crystal  functional  remark  result  observed
bismuthinite (bismuth sulphide)  DFT-PBE  without LO-TO splitting  highest optical phonon frequency at Γ 288 cm⁻¹  -
Magnéli phase tetravanadium heptoxide  DFT (LDA)  -  calculated Eg 0.00 eV  band gap = 0.15 eV